Calculated properties

W2MoRu (space group Fm-3m) was studied in PET-OMAD-S (machine-learned potential), where its cell volume per atom equals 15 Å³ per atom. CaMgAu2 (space group P4/mmm) was studied in HSE06, where its cell volume per atom equals 21 Å³ per atom. BiSbSeTe2 (space group P2/m) was studied in LDA, where its cell volume per atom equals 30 Å³ per atom. NiZn5 (space group R32) was studied in N12, where its cell volume per atom equals 13 Å³ per atom.